{"compound": "La2Pd2Pt2AgGa3", "space_group": "I2_12_12_1, #24", "method": "optB88-vdW", "remark": "doubtful: it includes the strain energy of another functional's geometry", "mixing energy relative to La2Pd4AgGa3 and La2Pt4AgGa3 in the P-4m2 structure [meV/atom]": -6.844}
{"compound": "La4PdPt7Ag2Ga6", "space_group": "I-42m, #121", "method": "mBEEF", "remark": "doubtful: it includes the strain energy of another functional's geometry", "mixing energy relative to La2Pd4AgGa3 and La2Pt4AgGa3 in the P-4m2 structure [meV/atom]": -4.741}